According to GAM, a lutetium dopant on an yttrium site (next to 2 Ir and 4 Te) in orthorhombic Y$_{4}$IrTe$_{3}$ (Cmmm) (1 in 16) has an electronic density of states near the Fermi level (within about 0.4 eV) of 0.590 states/eV per atom.
According to HSE06, the (100) tetragonal Ca$_{4}$BiTe$_{2}$Br surface (I4/mmm) (6.3 Å film) has an ionization energy of 4.68 eV.
At the PBEsol level, a nitrogen dopant on an oxygen site (site 1 of 3) in orthorhombic Sr$_{3}$V$_{2}$O$_{5}$H$_{2}$ (Immm) (20% N) (remark: not the ground state) shows an electronic density of states near the Fermi level (within about 0.4 eV) of 0.263 states/eV per atom, a spin polarization near the Fermi level of 26.19 %, a M$_{tot}$ per cell of 2.671 Bohr magnetons and a largest atomic spin magnetic moment of 1.014 Bohr magnetons.
At the HSE06 level, the (100) tetragonal NbAsO$_{5}$ surface (P4/n) (13.2 Å film) shows an EA of 4.88 eV.
At the HSE03 level, tetragonal TiAl$_{3}$N$_{4}$ (I4/mmm) shows an electronic density of states near the Fermi level (within about 0.2 eV) of 0.243 states/eV per atom.
At the MACE-MPA-0 (machine-learned potential) level, tetragonal Pd$_{4}$CuNiIn$_{6}$ (I4/mmm) shows a G$_{VRH}$ of 22.83 GPa, a Young's modulus E in the Hill approximation of 63.79 GPa, an ω$_{max}$(Γ) of the simulation cell of 159.0 cm-1, a Pd$_{2}$CuIn$_{3}$–Pd$_{2}$NiIn$_{3}$ mixing energy (P4/mmm endmembers as reference) of 2.299 meV/atom, a ν (Hill average) of 0.397 and a longitudinal acoustic velocity (polycrystalline average) of 3.681 km/s.
According to r²SCAN, a neutral Se vacancy (site 1 of 4) in Mg2Pb5Se7 (P-1) (28-atom cell) has an average displacement of first-nearest-neighbor atoms away from the defect site of -0.052 Å and a displacement d$_{max}$ of the most displaced host atom of 0.408 Å.
According to PBEsol, the (100) monoclinic FePt$_{2}$Ni$_{8}$ surface (C2/m) (6.2 Å film) has an electronic density of states near the Fermi level (within about 0.2 eV) of 1.101 states/eV per atom, a spin polarization near the Fermi level of -65.81 % and a largest atomic spin magnetic moment of 2.809 Bohr magnetons.
According to PBEsol+DMFT, tetragonal SrCaMnO$_{4}$ (I4mm) has a largest screened d-shell local moment in the paramagnetic phase of 2.910 Bohr magnetons and a max. instantaneous d moment of 3.119 Bohr magnetons.
According to HSE06+D3(BJ), a titanium dopant on a gallium site in β-GaSe (1 in 16) (remark: doubtful: it includes the strain energy of another functional's geometry) has a substitution energy E$_{sub}$ of 0.96 eV.
According to HISS, the (100) tetragonal Sc$_{4}$SiPS$_{2}$ surface (I$\bar{4}$m2) (13.1 Å film) has a calculated band gap of 0.00 eV.
At the r²SCAN level, an iron dopant on a manganese site in orthorhombic MgMnSn$_{4}$ (Fmmm) (1 in 4) shows an electronic density of states near the Fermi level (within about 0.4 eV) of 0.460 states/eV per atom, a spin polarization near the Fermi level of -1.85 %, a M$_{tot}$ per cell of 0.843 Bohr magnetons and a largest atomic spin magnetic moment of 3.666 Bohr magnetons.